Calculated properties

Mo(110)-(2×1) with 0.5 ML of O in threefold hollow sites, C atom (bonded to 2 H and 2 C; one of 2 alike) of intact adsorbed (benzene)(1,3-cyclohexadiene)ruthenium, coverage 0.89 per nm² | r2SCAN+rVV10 (remark: partly dissociated, with a bond stretched by over 18%; at best metastable, as a reacted form is lower) | smallest bond length d(C–H): 1.09 Å | length of the longest carbon–hydrogen bond: 1.10 Å | min. C-C bond distance: 1.52 Å | largest bond length d(C–C): 1.54 Å | height above the topmost non-hydrogen atom of the adsorbate-free surface: 4.4 Å
the gas-phase dissociative ionization e⁻ + GeMe2(tBu) → GeMe(tBu) + CH3⁺ + 2 e⁻ | ωB97M-V//ωB97X-D3(BJ) (remark: not checked against measurements) | thermochemical threshold at 0 K: 11.83 eV